First-principles data

* clean Ru(0001), surface Ru atom (bonded to 9 Ru, and to W of the adsorbate; 0.1 Å below the adsorbate-free surface's top heavy atom) beside intact adsorbed W(NtBu)2(NMe2)2, 0.63 nm⁻² coverage: r2SCAN ΔSCF on r2SCAN+rVV10 geometries (remark: its lab check passed, but had no case like this; partly dissociated, with a bond stretched by over 18%; at best metastable, as a reacted form is lower) core-level Ru 3d5/2 binding energy (from the Fermi level, calibrated to one measured line) 279.76 eV, core-level Ru 3d5/2 binding-energy shift (relative to the substrate's own line) -0.23 eV, initial-state part of the Ru 3d5/2 shift (relative to the substrate's own line) -0.34 eV, final-state (screening) part of the Ru 3d5/2 shift (relative to the substrate's own line) 0.11 eV